DFT results

crystal & method & remark & activation enthalpy at 298 K (from separated reactants, triplet path) [kJ/mol] \\
\hline
the gas-phase abstraction Ti(CH3)2Cp2 + O → Ti(CH2)(CH3)Cp2 + OH & PBE0-D3(BJ)//ωB97X-D3(BJ) & the same calculation in ωB97M-V missed its lab check on activation energies & -25.5 \\